Calculated properties

compound; case; method; remark; log10 of the probability of reaction per impinging gas molecule at 300 °C, provided the layer does not block it
reaction MoH2Cp2* → MoHCp2* + H* on Mo(110) precovered with 11.4 H per nm²; supercell area of 1.75 nm²; harmonic transition-state theory on optB88-vdW//rev-vdW-DF2; "the same calculation in rev-vdW-DF2 missed its lab check on clean surfaces' barriers; may be too fast, as any rise to the separated fragments isn't counted"; 0.0